DFT results

Compound, Symmetry, Case, Theory, Substitution energy [eV]
iron monosilicide, Pm-3m, "germanium replacing iron, substitution level 1/16", DFT (PBEsol), 5.04